At the RPBE//rev-vdW-DF2 level, the reaction Al(C2H5)(Cp)* → Al(C2H5)* + (Cp)* on Al/Cu-terminated θ-CuAl2(101) (remark: this method puts whole depositions too far uphill) shows an energy of reaction with all species adsorbed separately of -0.17 eV. According to RPBE//r²SCAN+rVV10, the reaction AlMe3 → AlMe2* + Me* (dissociative adsorption) on bare Cu2O(111) (cell area 1.24 nm²) (remark: not checked against measurements; the reference surface relaxed to a lower form) has a reaction energy relative to the separated reactants of -0.92 eV. At the optB88-vdW//rev-vdW-DF2 level, the Hf(NH3)F2* fragmentation step giving HfF2* + NH3* on a HfN(100) slab with an Hf/N mixed termination (remark: this method puts whole depositions too far uphill) shows an energy of reaction with all species adsorbed separately of 0.03 eV. According to rev-vdW-DF2 on r²SCAN+rVV10 geometries, the reaction As-Se + H2 → As-H + H-Se of one molecule with one As-Se bond in non-crystalline As2Se3 (mean from a sample of 3 typical bonds) (remark: the same calculation in r2SCAN+rVV10 missed its lab check on reaction energies; a learned potential made the glass; many such bonds gave no path; at some sites the attacked bond doesn't fully break) has an energy of reaction from the separated gas molecule and glass, negative when energetically favored of 0.61 eV. At the RPBE//rev-vdW-DF2 level, the reaction Ni(EtCp)2* → Ni(cyclo[C(CHCH3)CHCHCHCH])(EtCp)* + H* on Ni/Si-terminated NiSi(010) (axes b < a < c) (remark: this method puts whole depositions too far uphill; an adsorbate's ring lies on the surface, and has nearly left its metal; may include a sideways shift of the top layer, which this method favours) shows an energy of reaction with all species adsorbed separately of -0.14 eV. At the rev-vdW-DF2//r²SCAN+rVV10 level, the reaction SiHCl3(g) → SiHCl2* + Cl* (dissociative adsorption; SiHCl2 goes to the Ge atom and Cl to the B atom) at the two atoms of one dimer (bare Ge and bare B) on otherwise H-covered Ge(001)-2×1 (2.56 nm² cell) (remark: not checked against measurements; its electronic state is in doubt) shows a reaction energy relative to the separated reactants of -1.39 eV. According to HSE06-D3(BJ)//r²SCAN+rVV10, the etch step (*N)2SiF2 + HF(g) + H2O(g) → (*N)SiF3 + *NH + H2O(g) (HF breaking the Si-N back bond, with H2O as the proton's relay; once the site has reacted with 1 HF) on β-Si3N4(10-10) with NH2 and NH coverages of 4.5 and 4.5 nm⁻² (cell area 1.32 nm²) (remark: not checked against measurements; other bonds change too) has an energy of reaction for the most favourable site examined, with reactants and products at infinite separation of -1.17 eV. According to rev-vdW-DF2//r²SCAN+rVV10, the etch step CCl4(g) → C (on 5 W) + 4 Cl (each on 2 W) (CCl4 breaking its C-Cl bond) on bare tetragonal W2N(001), of the β-Mo2N type (1.46 nm² supercell) (remark: not checked against measurements; its electronic state is in doubt; the surface is metastable, as it has a lower form) has a reaction energy from the separated reactants to the product of -10.31 eV. At the r²SCAN+rVV10//rev-vdW-DF2 level, the reaction Sc(cyclo[CCHCHCHCH])Cp2* → ScCp2* + cyclo[CCHCHCHCH]* on Sc/Si-terminated ScSi(010) (axes c < a < b) (remark: this method puts whole depositions too far uphill; an adsorbate's ring lies on the surface, and has nearly left its metal) shows an energy of reaction with all species adsorbed separately of 0.13 eV. According to rev-vdW-DF2//r²SCAN+rVV10, the reaction O2 → O* + O* (dissociative adsorption) on uncovered W(110) surface (1.13 nm² supercell) (remark: not checked against measurements) has a reaction energy relative to the separated reactants of -7.38 eV and a product energy referenced to the separated reactants, at the energetically preferred site found of -8.55 eV. According to r²SCAN+rVV10//rev-vdW-DF2, CH2CHCH2* → CH2CHCH* + H* on Ir(100) (remark: not checked against measurements) has an energy of reaction with all species adsorbed separately of -0.56 eV. At the RPBE//r²SCAN+rVV10 level, the etch step (*Si)2SiBr2 + HBr(g) → (*Si)SiBr3 + *SiH (HBr breaking the Si-Si back bond; once the site has reacted with 1 HBr) on H-terminated Si(111) (one H per surface Si atom) (cell area 1.15 nm²) (remark: not checked against measurements; other bonds change too) shows a reaction energy from separated reactants to product of 1.57 eV. At the rev-vdW-DF2 level, the reaction MoOCl4* → MoOCl3* + Cl* on Mo(110) precovered with 8.0 Cl per nm² (1.12 nm² cell) (remark: this method puts whole depositions too far uphill; the layer rearranges into a higher form than its reference, and a lower one may exist; an adsorbed state may be short-lived) shows an energy of reaction with all species adsorbed separately of -0.40 eV. According to HSE06-D3(BJ)//r²SCAN+rVV10, the reaction N (adatom) + Si (top layer) → N (top layer) + Si (adatom) (an adatom's exchange into the top layer) on clean Si0.5Ge0.5(001)-2×1, strained to the lattice of Si (−2.0%) (2.36 nm² cell) (remark: not checked against measurements; a bare dimer is flat rather than buckled in some state; one random arrangement of the alloy) has an E_rxn of 0.72 eV. At the RPBE//rev-vdW-DF2 level, the dissociation of Ru(CH3CH(CH2)CH3)F4* into RuF4* and CH3CH(CH2)CH3* on Al/Ru-terminated RuAl(110) (remark: this method puts whole depositions too far uphill) shows an energy of reaction with all species adsorbed separately of -0.13 eV. According to optB88-vdW//rev-vdW-DF2, SiClF2* ⟶ SiClF* + F* on the Si-terminated ZrSi2(021) surface (c < a < b) (remark: not checked against measurements) has an energy of reaction with all species adsorbed separately of 0.00 eV. At the rev-vdW-DF2 level, the reaction Si3H8* → SiH3SiH2* + SiH3* on Si-terminated tetragonal WSi2(112) precovered with 4.8 CH3 per nm² (1.24 nm² cell) (remark: not checked against measurements; the layer rearranges into a higher form than its reference, and a lower one may exist) shows an energy of reaction with all species adsorbed separately of 0.46 eV. At the r²SCAN+rVV10//rev-vdW-DF2 level, the reaction H2* → 2 H* on Co/Si-terminated CoSi(100) precovered with 13.7 Si per nm² (supercell area of 1.17 nm²) (remark: not checked against measurements; the slab's lower magnetic state isn't used) shows an energy of reaction with all species adsorbed separately of -1.03 eV. At the RPBE//rev-vdW-DF2 level, the reaction CH3CH2I* → CH3CHI* + H* on Ru(0001) precovered with 1.3 dmbd per nm² (1.59 nm² cell, dmbd: 2,3-dimethylbutadiene) (remark: not checked against measurements) shows an energy of reaction with all species adsorbed separately of 1.67 eV. According to rev-vdW-DF2, the reaction CHNH2* → CNH2* + H* on Al-terminated D023-ZrAl3(110) (remark: not checked against measurements) has an energy of reaction with all species adsorbed separately of 0.19 eV. According to rev-vdW-DF2, the reaction HCOOH* → CHOH* + O* on Rh(111) precovered with 1.3 (Cp) per nm² (1.57 nm² cell) (remark: not checked against measurements) has an energy of reaction with all species adsorbed separately of 0.13 eV. According to ωB97M-V//r²SCAN+rVV10, the ligand transfer F* + B(OCH3)3 → OCH3* + BF(OCH3)2, which hands OCH3 to a top La atom (originally bonded to 9 F) on LaF3(0001) (1.33 nm² cell) (remark: not checked against measurements; other bonds change too) has an energy of the separated products relative to the separated reactants of 0.42 eV and an E_des(product) of 1.23 eV. At the r²SCAN+rVV10//rev-vdW-DF2 level, the reaction Al(CH3)* → Al* + CH3* on Al/Rh-terminated RhAl(110) precovered with 4.0 Cl per nm² (supercell area of 1.01 nm²) (remark: this method puts whole depositions too far uphill; the layer rearranges into a higher form than its reference, and a lower one may exist; an adsorbed state may be short-lived) shows an energy of reaction with all species adsorbed separately of 1.67 eV. According to rev-vdW-DF2//r²SCAN+rVV10, the ligand transfer F* + TaCl5 → Cl* + TaFCl4, which hands Cl to a top Al atom (originally bonded to 3 O and 3 F) on F-terminated α-Al2O3(0001) (15.3 F/nm²) (1.37 nm² supercell) (remark: not checked against measurements; a surface atom is also pulled from its site; the product has a lower form) has an energy of the separated products relative to the separated reactants of 2.23 eV and an E_des(product) of 0.58 eV.